H2 Mg3 Mo2 O10 (No. 14); r2SCAN; per-atom electron population of the occupied Mo(4d) states: 3.4; mean energy of the filled molybdenum 4d states measured from the valence band edge: -3.58 eV; per-atom electron population of the occupied O(2p) states: 5.0; mean energy of the filled oxygen 2p states measured from the valence band edge: -1.87 eV; per-atom electron population of the occupied H(1s) states: 0.3; mean energy of the filled hydrogen 1s states measured from the valence band edge: -4.91 eV
Ru1 Sc1 Zn1 Zr1 (No. 216); r2SCAN; average atomic basin volume of scandium from Bader analysis: 10.7 Å^3; average atomic basin volume of zirconium from Bader analysis: 14.8 Å^3; average atomic basin volume of ruthenium from Bader analysis: 26.3 Å^3; average atomic basin volume of zinc from Bader analysis: 18.6 Å^3
Ce1 S3 (No. 63); r2SCAN+rVV10; effective electron mass in the c direction: 7.8 mₑ; effective mass of electrons along the crystallographic a axis: 21 mₑ
Br5 Nd1 Y1 (No. 11); r2SCAN+rVV10; valence-band separation Ev1 − Ev2 within the VBM spin channel: 0.00 eV